## Cu monomer on Co(0001) with a quarter of the first-layer atoms replaced by Mg
RPBE results
remark: the added element's arrangement is assumed
shortest adatom–Co bond length at the global-minimum site: 2.45 Å
adatom z coordinate at its ground-state site, with the clean surface's topmost atom at z = 0: 1.05 Å
net atomic charge from Bader analysis at the most stable site: -0.40 e
magnitude of the adatom's Hirshfeld magnetic moment (spin only) at the lowest-energy site: 0.04 Bohr magnetons